Calculated properties

dissociative ionization of gas-phase H2NO by electron impact to give NH2⁺ + O + 2e⁻ by ωB97M-V//ωB97X-D3(BJ) (remark: not checked against measurements) → thermochemical threshold Eth(0 K) 15.02 eV
the aqueous equilibrium [TeO(OH)5]⁻ + C2H5NO2 ⇌ [TeO(C2H4NO2)(OH)4]⁻ + H2O, ligand, in any protonation state: glycinate by ωB97M-V/SMD//B3LYP-D4 with 12 explicit outer waters (remark: not checked against measurements, and ωB97M-V/SMD's mean absolute error on binding constants is 1.8 log units) → log10 equilibrium constant (25 °C) -5.8, standard free energy of reaction (ΔG°_r, 25 °C) 33.2 kJ mol⁻¹
anatase TiO2 with 1 Sn for Ti in 8 formula units, (101) film at +2% biaxial strain, space group Cm, the ideal anatase cell's axes by LDA (remark: the same calculation in r2SCAN+rVV10 missed its lab check; r2SCAN+rVV10 missed a lab check of how strain shifts anatase's soft mode) → soft-mode frequency along the a axis 145 cm-1, soft-mode frequency along the b axis 83 cm-1, soft-mode frequency along the c axis 292 cm-1, soft-mode fraction of the ionic dielectric constant along a 0.14, Δε_soft/ε_ion along b 0.27, relative weight of the soft mode in the phonon part of the permittivity (E ∥ c) 0.23
amorphous In-Ga-Zn oxide (In:Ga:Zn = 2:1:2), O atom (bonded to 2 In, 1 Ga and 1 Zn; 2.60 Å from the defect) at an O vacancy holding one H (charge -1; as H on metal; the missing O was bonded to 2 In and 2 Zn; nearest metals Zn at 2.0 Å, In at 2.1 Å, In at 2.3 Å, Zn at 2.4 Å and Ga at 2.7 Å) by HSE06 on r²SCAN geometries (remark: such values missed their lab check; a learned potential made the glass; it may ionize in a larger cell; metals trap two of the electrons, and in HSE06 such forms are almost never as stable as charge +1) → oxygen-17 quadrupolar coupling C_Q -2.02 MHz
bare (100)-oriented copper surface, ordered monolayer of the carboxylic acid C11H5F17O2 (R-COOH → RCOO* + ½ H2, R = 1H,1H,2H,2H-perfluorodecyl), packing density 3.16 molecules/nm², 1 per supercell by r²SCAN+rVV10 on rev-vdW-DF2 geometries (remark: not checked against measurements) → average reaction energy per adsorbate (uncoated surface and gas as reference, negative = favourable) -1.87 eV, work function of the surface without the monolayer 4.66 eV
the aqueous cleavage of the Si-H bond of Si(NH2)3-H (a cluster model of hydrogen-rich nitride or polysilazane) by OH⁻, 3 further explicit waters, etchant at 1 mol/L, associative path by ωB97M-V/SMD//B3LYP-D4 (remark: this method missed its lab check) → relative electronic energy of the pre-reactive complex (separated reactants set to zero) -34.2 kJ mol⁻¹, ΔEel(separated reactants → TS1, Si–O formation + H transfer) -5.2 kJ mol⁻¹, first-intermediate (adduct) electronic energy relative to the free reactants -53.6 kJ mol⁻¹, electronic energy of the silicon–hydrogen bond cleavage transition state (TS2) referenced to the infinitely separated reactants -13.1 kJ mol⁻¹, electronic energy of IM2 (bond cleaved, new group attached to the centre) with respect to the isolated reactants -42.4 kJ mol⁻¹, relative electronic energy of TS3 (H transfer, separated reactants set to zero) -32.9 kJ mol⁻¹
one He atom on substrate-free graphene with a hexagonal six-vacancy cluster and O_C substitutions at its 6 rim sites by r²SCAN+rVV10 (remark: r2SCAN+rVV10 missed its lab check on the few such cases measured) → permeation transition-state energy relative to the gas phase 0.007 eV, physisorption binding energy Eb (negative for a bound state) -0.017 eV, permeation barrier from the physisorbed state 0.024 eV
β-Si3N4, Fe-for-Si substitution (Fe_Si), charge -2, spin 2, about Cs symmetry, nucleus: N with 2 Si at 1.64 to 1.65 Å and 1 Fe at 1.95 Å, 1.95 Å from the atom with the most spin, mean of 2 alike by r²SCAN on HSE06 geometries (remark: in a test radical the isotropic part was over 25% off the all-electron value) → ¹⁴N isotropic hyperfine coupling constant 2.41 MHz, ¹⁴N anisotropic hyperfine constant b (A∥ = a + 2b) -0.61 MHz
gas-phase reaction MoOCl4 + Si(O)(OSiH3)2 → MoO(OSiCl(OSiH3)2)Cl3, second reactant: a molecular model of a silanone, which is an Si=O; surface modeled: silica by PBE0-D3(BJ)//ωB97X-D3(BJ) (remark: not checked against measurements; the new group bends back onto the metal, which a surface may not allow) → heat of reaction ΔH at 298 K -307.7 kJ mol⁻¹
hexagonal Laves phase Ru2Sc, (11-20)-oriented single crystal, current in the (11-20) plane at 90° to [0001], completely diffuse boundary scattering at the surfaces by r²SCAN + a Boltzmann size-effect model (remark: not checked against measurements; its bulk resistivity comes from a calculation that missed its lab check) → line resistivity at 295 K (5 nm CD, aspect ratio 1) 101 μΩ·cm, line resistivity at 295 K (10 nm CD, aspect ratio 1) 86.9 μΩ·cm, line resistivity at 295 K (20 nm CD, aspect ratio 1) 80.3 μΩ·cm
diamond (C), substitutional Nb dopant (Nb_C), ground-state configuration in each charge state by r2SCAN → min eig(Pij), elastic dipole tensor, q = +1, EF − E_VBM = 0 (positive for expansion) 19.4 eV, middle eigenvalue of the elastic dipole tensor, charge state +1, EF at the valence band maximum (positive for lattice expansion) 53.3 eV, maximum principal elastic dipole, charge +1, EF − E_VBM = 0 (positive for expansion) 53.3 eV
rutile TiO2 with 1 Sr for Ti and 2 F for O in 8 formula units, lowest arrangement found, stress-free, space group Imm2 by r²SCAN+rVV10 (remark: not checked against measurements) → average bond length at the Ti sites 1.917 Å, shortest Ti bond length 1.811 Å, Ti-site ECoN 5.2, maximum Ti displacement from the ideal position 0.55 Å, average bond length at the Sr sites 2.404 Å, shortest Sr bond length 2.338 Å
trimethyl(pyrrolidino)silane adsorbed on α-cristobalite SiO2(101) with 2.4 OSiMe3 and 2.4 OH per nm², associative (non-dissociative) adsorption at 0.61 nm⁻² by r²SCAN+rVV10 (remark: distant slab atoms move, so it may depend on the cell's size; one of several forms of this termination) → surface distortion energy 0.07 eV, deformation energy of the adsorbate 0.04 eV, interaction term of the adsorption energy, with adsorbate and surface in their deformed geometries -0.76 eV, E_ads,nl (nonlocal dispersion part of the adsorption energy) -0.62 eV
amorphous In-Ga-Zn-O (In:Ga:Zn = 2:2:1), O atom (bonded to 2 In and 1 Ga; 2.60 Å from the defect) at interstitial H (charge -1; as H on metal; nearest metals In at 1.9 Å, In at 2.0 Å, Zn at 2.5 Å, Ga at 2.7 Å and Zn at 3.1 Å) by LAK on r²SCAN geometries (remark: such values missed their lab check; a learned potential made the glass; usually not the lowest form at this charge; includes a lasting rearrangement of the glass) → oxygen-17 quadrupolar coupling C_Q 4.67 MHz
HF on the GaN(10-10) surface, terminated by F on the outermost Ga and H on the outermost N, one per atom, associative (non-dissociative) adsorption at 1.01 nm⁻² by ωB97M-V//r²SCAN+rVV10 (remark: not checked against measurements) → adsorption energy, defined as E(adsorbate/surface) − E(surface) − E(free adsorbate) -0.56 eV
polar orthorhombic (Pca21) ZrO2, (111) film at +3% biaxial strain, uniform polarization reversal with the polar and spacer layers swapping roles by PBEsol (remark: not checked against measurements; another path to the same state is lower) → polarisation switching barrier 63.2 meV per formula unit
SnIrZr (P-62m), r2SCAN lattice parameters and atomic positions by r²SCAN + Boltzmann transport with a constant mean free path (remark: this method missed its lab check; so anisotropic that a polycrystal's value can lie far from the mean; numerically unsure, as it hardly conducts in one direction) → ordinary Hall coefficient for B ∥ a and ωcτ ≪ 1 at 295 K (RH < 0 for electrons) 15.2 ×10⁻¹⁰ m³/C, low-field ordinary Hall coefficient RH at 295 K for B ∥ c 145 ×10⁻¹⁰ m³/C, low-field ordinary Hall constant at 295 K, averaged over field directions (positive if hole-like) 58.4 ×10⁻¹⁰ m³/C
amorphous In-Zn-O with In:Zn = 5:1, In atom (neighbours O at 2.07, 2.09, 2.11, 2.11 and 2.23 Å; nearest metal Zn at 3.10 Å), pristine, quenched model 2 by HSE06 ΔSCF on r²SCAN geometries (remark: not checked against measurements; a learned potential made the glass) → indium 3d core-level binding energy minus its mean value in the film without defects 0.05 eV
solution-phase Si-Si bond oxidation of SiH2(OH)-Si(SiH3)3 (Si cluster model, oxidizer: H2O2, solvent: water), 3 additional explicit water molecules, 1 M etchant, stepwise oxidation by LC-ωPBE-D3(BJ)/SMD//B3LYP-D4 (remark: this method missed its lab check; the change with temperature is unreliable) → log10 k (Eyring, per bond, k in s⁻¹, 80 °C, 1 M etchant) -4.7
amorphous In-Zn oxide (In:Zn = 1:3), O atom (bonded to 2 In and 2 Zn; 2.63 Å from the defect) at an O vacancy holding one H (charge +1; as H on metal; the missing O was bonded to 1 In and 3 Zn; nearest metals Zn at 1.9 Å, In at 2.1 Å, Zn at 2.3 Å, Zn at 2.8 Å and Zn at 3.2 Å) by r2SCAN (remark: such values missed their lab check; a learned potential made the glass) → oxygen-17 quadrupolar coupling C_Q -1.96 MHz, quadrupole asymmetry parameter η 0.68
beta-SiC, Cl-for-C substitution (Cl_C), +3 charge state, excluding phonon scattering by free carriers by PBEsol (partly with r²SCAN force constants) + T-matrix and Boltzmann transport (remark: the same calculation in r2SCAN missed its lab check on dopants that give free carriers; the defect's scattering is probably a little low; may not be converged in the phonon mesh; from a small supercell, whose images affect the defect strongly) → critical defect concentration for a 10% drop in κL at room temperature 4.8e+18 per cm³, critical defect concentration for a 50% drop in κL at room temperature 9.2e+19 per cm³
polar orthorhombic (Pca21) ZrO2 with N on 1.56% of the anion sites and F on 1.56% of the anion sites, stress-free, Zr32O62NF cell, single domain, axis 1 the long one and 3 along the polarization as counted from fluorite by HSE06 (remark: not checked against measurements) → e33 -1.27 C/m2, e31 -1.94 C/m2, e32 -1.73 C/m2, e15 -0.33 C/m2, e24 0.61 C/m2
dissociative attachment process e + IrH2Cl → Cl + IrH2⁻ in the gas phase by CCSD(T)//ωB97X-D3(BJ) (remark: not checked against measurements; a ground state's spin is unsure) → thermochemical threshold Eth(0 K) 2.30 eV
silicon-doped ZrO2 in the polar Pca2_1 phase, Si on 6.25% of cation sites, (001) film, biaxial strain ε = -3%, one quasi-random cation arrangement in a Zr30Si2O64 cell by r2SCAN (remark: not checked against measurements) → lattice parameter a 5.168 Å, unit-cell edge b 4.908 Å, lattice parameter c 5.179 Å
Cu substituting for one Mo atom 2.3 Å beneath the stepped Mo(321) surface by BEEF-vdW on rescaled rev-vdW-DF2 geometries (remark: the same calculation in rev-vdW-DF2 missed its lab check on pure metals) → substitutional energy of Cu at the Mo site (μ_Cu and μ_Mo from the pure solids) 1.21 eV, impurity segregation energy, E(this site) − E(same site type 4.0 Å deep) 0.12 eV
gas-phase dissociation Hf(EtCp)(NMe2)3⁺ → Hf(NMe2)3⁺ + EtCp by ωB97M-V//ωB97X-D3(BJ) (remark: not checked against measurements) → energy change on dissociation at 0 K 3.00 eV
P-for-Si substitution at the (011) twin boundary of MnP-structure NiSi, 1.51 solute atoms/nm² by PBEsol (remark: not checked against measurements) → segregation energy from the same sort of site in bulk NiSi (negative if bound) at the most stable site -0.10 eV
thermal ALD of Ru on Ru(10-15) from Ru(C6H6)(chd), then O2, then H2, doses: 10 Pa for 2 s then 100 Pa for 10 s then 100 Pa for 10 s, with 5 s purges, chd: 1,3-cyclohexadiene by a mean-field microkinetic model on optB88-vdW//rev-vdW-DF2 (worse than guessing on published processes) (remark: this model missed its lab check; every site acts as a step edge in the model; the precursor already loosens a ligand as it lands; the model has no sink for the precursor's carbon, so any that stays limits growth; the window has gaps; near this end, growth that counts as self-limited may still rise with the dose; near this end, a gap in growth may be false, as a full layer can jam in the model; near this end, the cycles swing, perhaps falsely, and their mean is taken) → lower limit of the ALD temperature window (scanned from 50 to 400 °C) 275 °C
neutral complex [Cu(C6H4N3)(H2O)] in water, linear, singlet, ligand bound by 1 ring N; ligand, in any protonation state: benzotriazole by ωB97M-V/SMD//B3LYP-D4 with 12 explicit outer waters → total IAO charge of the explicit outer hydration shell -0.01 e
(100) slab in vacuum with 8 cation layers cleaved from bulk rock-salt MgO (space group Fm-3m), (2×2) cell, 4 HF(ads)/35 Å² on each side by r²SCAN+rVV10 (remark: the same calculation in HSE06 missed its lab check; it may have no barrier to the lower form; sensitive to the arrangement of H; only metastable; the k-mesh can miss a band edge) → ionisation energy I from bulk Ev at the face with higher E_vac 8.72 eV, E_vac − E_VBM(bulk) on the side with the lower vacuum level 6.35 eV
baddeleyite-type HfO2, Ir interstitial (Ir_i), ground-state configuration in each charge state by DD-r²SCAN (remark: not checked against measurements) → min eig(Pij), elastic dipole tensor, q = -1, EF − E_VBM = 0 (positive for expansion) 7.9 eV, middle eigenvalue of the elastic dipole tensor, charge state -1, EF at the valence band maximum (positive for lattice expansion) 16.9 eV, maximum principal elastic dipole, charge -1, EF − E_VBM = 0 (positive for expansion) 23.3 eV
the gas-phase ion-pair formation e⁻ + InF2Br → InFBr⁺ + F⁻ + e⁻ by B2GP-PLYP-D3(BJ)//ωB97X-D3(BJ) (remark: not checked against measurements) → thermochemical threshold Eth(0 K) 9.34 eV